DFT results

[PBE] Li2Co3NbO8 [R-3m], Mg substituting for Co, 1 in 6: net spin moment of the cell = 0.999 μB, largest spin moment on one atom = 0.216 μB
[vdW-DF2] HfTiO4 [Cm], N substituting for O (next to 1 Hf and 2 Ti), 12.5% N: net spin moment of the cell = 1 μB, largest spin moment on one atom = 0.723 μB
[PBE+D3(BJ)] CaGeN2 [I-42d], B substituting for Ge, 1 in 8 (remark: doubtful): net spin moment of the cell = 0.013 μB, largest spin moment on one atom = 0.002 μB
[PBE] Rb2CaSnCl6 [R3, no. 146], neutral chlorine vacancy defect (VCl) (site 1 of 2), 30-site supercell: net spin moment of the cell = 1 μB, largest spin moment on one atom = 0.224 μB
[PBE] KAlSeTe [Fmmm], Pb substituting for Al, 1 in 8 (remark: doubtful): net spin moment of the cell = 0.327 μB, largest spin moment on one atom = 0.039 μB
[optB86b-vdW] ordered Ge1.5Si1.5N4 [Pm, no. 6], neutral germanium vacancy defect (VGe) (site 2 of 3), 28-site supercell (remark: doubtful: the moment doesn't fit the electron count, so bands are partly filled on this k-mesh): net spin moment of the cell = 3.764 μB, largest spin moment on one atom = 0.689 μB
[HSE06] MoSeTe [P-6m2, no. 187], substitutional arsenic on the selenium site (AsSe), x_As = 25% (remark: doubtful): net spin moment of the cell = 0.120 μB, largest spin moment on one atom = 0.142 μB
[TPSS] LiSr2CoN2 [P4_2/mnm, no. 136], neutral lithium-on-cobalt antisite defect (LiCo), 24-site supercell: net spin moment of the cell = 6 μB, largest spin moment on one atom = 1.551 μB
[PBEsol] Ba4Ti2PtO10 [Cmce, no. 64], neutral hydrogen interstitial (H_i), 34-site supercell: net spin moment of the cell = 1 μB, largest spin moment on one atom = 0.408 μB
[PBE+D4] Cd5S3Se2 [R3m], neutral Cd vacancy (site 5 of 5), 30-atom cell (remark: doubtful): net spin moment of the cell = 0.446 μB, largest spin moment on one atom = 0.125 μB
[PBE] GaAl5P2Sb4 [Cm, no. 8], neutral antimony vacancy defect (VSb) (site 2 of 4), 36-site supercell (remark: doubtful): net spin moment of the cell = 0.248 μB, largest spin moment on one atom = 0.059 μB
[PBEsol] KI [Immm, no. 71], substitutional tellurium on the iodine site (TeI), -2.25% equibiaxial strain parallel to (110), Te doping level 25%: net spin moment of the cell = 1 μB, largest spin moment on one atom = 0.415 μB
[PBE] BiSbSeTe2, substitutional titanium on the bismuth site (TiBi) in a sheet, site fraction 1/4 (remark: doubtful: the moment doesn't fit the electron count, so bands are partly filled on this k-mesh): net spin moment of the cell = 0.778 μB, largest spin moment on one atom = 0.622 μB
[HSEsol] MgCd4ZnSe6 [Cm, no. 8], neutral cadmium vacancy defect (VCd) (site 4 of 4), 36-site supercell (remark: doubtful): net spin moment of the cell = 2 μB
[LDA] rutile-type ZrO2 [P42/mnm], neutral Zr vacancy, 24-atom cell: net spin moment of the cell = 4 μB, largest spin moment on one atom = 0.692 μB
[PBE] CsAlO2 [Fd-3m, no. 227], neutral native aluminum interstitial (Al_i), 32-site supercell: net spin moment of the cell = 1 μB, largest spin moment on one atom = 0.067 μB
[revPBE] InVC2 [R3m, no. 160], substitutional phosphorus on the carbon site (P_C) (next to 1 In and 3 V), x_P = 25% (remark: doubtful: the moment doesn't fit the electron count, so bands are partly filled on this k-mesh): net spin moment of the cell = 0.812 μB, largest spin moment on one atom = 0.818 μB
[r2SCAN] wurtzite ZnO [P63mc], neutral Zn vacancy, 36-atom cell (remark: doubtful: the moment doesn't fit the electron count, so bands are partly filled on this k-mesh): net spin moment of the cell = 1.851 μB, largest spin moment on one atom = 0.236 μB
[r2SCAN] CdMnSe2 [Cm], neutral Mn vacancy, 32-atom cell (remark: doubtful: the moment doesn't fit the electron count, so bands are partly filled on this k-mesh): net spin moment of the cell = 5.333 μB, largest spin moment on one atom = 4.298 μB
[PBE] ordered Mg0.75Zn0.25O [C2/m, no. 12], substitutional copper on the zinc site (CuZn), site fraction 1/4: net spin moment of the cell = 1 μB, largest spin moment on one atom = 0.592 μB
[LDA] GaSe, Zn substituting for Ga in a sheet, 1 in 18 (remark: doubtful): net spin moment of the cell = 0.495 μB, largest spin moment on one atom = 0.099 μB
[revPBE] Cs2HfI6 [Fm-3m, no. 225], neutral cesium vacancy defect (VCs), 36-site supercell (remark: doubtful): net spin moment of the cell = 0.926 μB
[PBEsol] Al3AsP2 [P3m1, no. 156], substitutional tellurium on the phosphorus site (TeP) (site 1 of 2), site fraction 1/18 (remark: doubtful): net spin moment of the cell = 0.234 μB, largest spin moment on one atom = 0.003 μB
[PBE] zinc blende AlN, neutral aluminum vacancy defect (VAl), 54-site supercell: net spin moment of the cell = 3 μB
[r2SCAN+rVV10] Li8HfO6 [R-3, no. 148], substitutional nitrogen on the oxygen site (NO), x_N = 8.33%: net spin moment of the cell = 1 μB, largest spin moment on one atom = 0.545 μB
[PBE+D3(BJ)] Mo3S5Se [Cm, no. 8], substitutional chlorine on the sulfur site (ClS) (site 3 of 5), x_Cl = 20% (remark: doubtful): net spin moment of the cell = 0.265 μB, largest spin moment on one atom = 0.192 μB
[PBE] CaWO4 [I4_1/a, no. 88], substitutional niobium on the tungsten site (NbW), site fraction 1/4: net spin moment of the cell = 1 μB, largest spin moment on one atom = 0.142 μB
[AM05] RbMg2AsSe [I-4m2, no. 119], neutral native rubidium interstitial (Rb_i), (001) biaxial strain ε = -1% (indexed on the ordered crystal's axes), 25 atoms per cell (remark: doubtful): net spin moment of the cell = 0.007 μB, largest spin moment on one atom = 0.000 μB
[revPBE] orthorhombic Ca2Si, substitutional cobalt on the calcium site (CoCa) (4-fold site), site fraction 1/16 (remark: doubtful: the moment doesn't fit the electron count, so bands are partly filled on this k-mesh): net spin moment of the cell = 2.849 μB, largest spin moment on one atom = 1.618 μB
[PBEsol] ordered Ga0.6Al0.4As [P1, no. 1], neutral arsenic vacancy defect (VAs) (site 3 of 5), 30-site supercell (remark: doubtful: the moment doesn't fit the electron count, so bands are partly filled on this k-mesh): net spin moment of the cell = 0.778 μB, largest spin moment on one atom = 0.057 μB
[r2SCAN] calcite-type FeBO3, substitutional silicon on the boron site (SiB), x_Si = 12.5% (remark: not the ground state): net spin moment of the cell = 39 μB, largest spin moment on one atom = 4.179 μB
[PBE+D3] InAlO3 [R3c, no. 161], substitutional zinc on the aluminum site (ZnAl), site fraction 1/8: net spin moment of the cell = 1 μB, largest spin moment on one atom = 0.104 μB